pyrite-type PdAs2(110)/tetragonal HfO2(100) interface by r²SCAN+rVV10 (remark: this method failed a lab check: work of separation) -> ideal work of separation (W_sep) 0.784 J/m2
fcc Pt(111)/tetragonal CaO2(001) contact by r²SCAN+rVV10 with HSE06 band edges (remark: this method failed a lab check: a barrier's change between two metals on one substrate) -> ΦBn 3.34 eV, ΦBp 1.77 eV
orthorhombic Ag3Sn(100)/half-Heusler YPtSb(110) interface by r²SCAN+rVV10 (remark: this method failed a lab check: work of separation) -> ideal work of separation (W_sep) 1.56 J/m2
P63/mmc InGaO3(0001) on C2/m MnPS3(001) by r²SCAN+rVV10 with HSE06 band edges -> hole barrier from InGaO3 into MnPS3 -0.626 eV, electron barrier from MnPS3 into InGaO3 -0.317 eV